DFT results

We ran r2SCAN on Y3GaS2 [Immm] and found that its mean Bader charge on yttrium atoms is 1.72 e, its mean Bader charge on gallium atoms is -1.95 e and its mean Bader charge on sulfur atoms is -1.61 e. When GaAgP2S6 [Pbca] is calculated with r²SCAN+rVV10 shifted to the HSE06 gap, the long-wavelength refractive index is 2.37, the electronic contribution to the dielectric constant is 5.60, the index of refraction n for 589 nm light is 2.48, the zero-frequency electronic birefringence Δn(0) is 0.141, the Δn at 589 nm is 0.165 and the Abbe number is 16. We ran r2SCAN on La2Ag3In [Fmmm] and found that its ε_1 at 633 nm is -10 and its imaginary part of the relative permittivity at 633 nm is 15. We ran r²SCAN+SOC on Cu2HfTe2S [C2/m] and found that its magnitude of the valence-band spin splitting is 0.00 meV, its VB spin-splitting coefficient α is 0.00 eV Å, its spin splitting Δ_CB is 0.00 meV and its spin-splitting coefficient α_CB is 0.00 eV Å. When AgNbZr [P4/nmm] is calculated with r2SCAN, the magnitude of e²qQ/h at the Nb site is 42.7 MHz, the maximum niobium nuclear quadrupole resonance (NQR) frequency is 7.12 MHz, the zz component of the Ag electric-field-gradient tensor in its principal axis system is -4.06 ×10²¹ V/m² and the (V_xx − V_yy)/V_zz at the Ag site is 0.00. When GaZnY [Imm2] is calculated with r2SCAN, the Y 4d contribution to N(E_F) in states per eV per Y atom is 1.17, the Zn 3d contribution to N(E_F) in states per eV per Zn atom is 0.019, the Ga 4s contribution to N(E_F) in states per eV per Ga atom is 0.007 and the Ga 4p contribution to N(E_F) in states per eV per Ga atom is 0.29. We ran r2SCAN on Al4Zn7Ag [P-3m1] and found that its Ag 4d contribution to N(E_F) in states per eV per Ag atom is 0.031, its Zn 3d contribution to N(E_F) in states per eV per Zn atom is 0.008 and its Al 3p contribution to N(E_F) in states per eV per Al atom is 0.24. We ran r2SCAN on Ni4CaGe2 [P42/mnm] and found that its magnitude of e²qQ/h at the Ni site is 4.19 MHz, its maximum nickel nuclear quadrupole resonance (NQR) frequency is 2.23 MHz, its zz component of the Ge electric-field-gradient tensor in its principal axis system is 6.14 ×10²¹ V/m², its (V_xx − V_yy)/V_zz at the Ge site is 0.42, its magnitude of e²qQ/h at the Ge site is 29.1 MHz and its maximum germanium nuclear quadrupole resonance (NQR) frequency is 4.78 MHz. When Na8As2S [C2/m] is calculated with r²SCAN shifted to the HSE06 gap, the refractive index n along [010] at λ = 589 nm is 2.63, the principal refractive index at 589 nm (axis inclined 3° to c) is 2.81 and the n(589 nm) nearly ⊥ bc is 2.90. We ran r2SCAN on Zn5Ni2 [P4/mbm] and found that its zz component of the Ni electric-field-gradient tensor in its principal axis system is -1.49 ×10²¹ V/m², its (V_xx − V_yy)/V_zz at the Ni site is 0.58, its magnitude of e²qQ/h at the Ni site is 5.85 MHz and its maximum nickel nuclear quadrupole resonance (NQR) frequency is 3.09 MHz. When Ni9ScY2 [R-3m] is calculated with r2SCAN, the atomic volume is 13.8 Å³/atom. When Ga2Zn2YLa [P-3m1] is calculated with r2SCAN, the L* is 75, the CIE a* is 0.00, the b* (CIELAB color) is 7 and the chroma (C*_ab) is 7. We ran r²SCAN+rVV10 on NpSc2Na2Se6 [C2/m] and found that its mean atoms-in-molecules (AIM) basin volume for Na is 9.5 Å³, its mean atoms-in-molecules (AIM) basin volume for Sc is 10.8 Å³, its mean atoms-in-molecules (AIM) basin volume for Np is 19.8 Å³ and its mean atoms-in-molecules (AIM) basin volume for Se is 36.4 Å³. We ran r²SCAN+rVV10 on C19H17Cl2PPd [P-1] and found that its number of 3p electrons per chlorine atom in filled states is 5.5 and its centroid of the occupied Cl 3p PDOS (E_VBM = 0) is -2.18 eV. When ZnNi6Ti [P4/mmm] is calculated with r2SCAN, the J_s is 0.17 T and the spin polarization P at the Fermi energy is -77 %. We ran r2SCAN on GaRuNiMg [Pmmm] and found that its zz component of the Mg electric-field-gradient tensor in its principal axis system is 1.37 ×10²¹ V/m², its (V_xx − V_yy)/V_zz at the Mg site is 0.07, its magnitude of e²qQ/h at the Mg site is 6.58 MHz, its maximum magnesium nuclear quadrupole resonance (NQR) frequency is 1.97 MHz, its zz component of the Ni electric-field-gradient tensor in its principal axis system is 1.43 ×10²¹ V/m² and its (V_xx − V_yy)/V_zz at the Ni site is 0.85.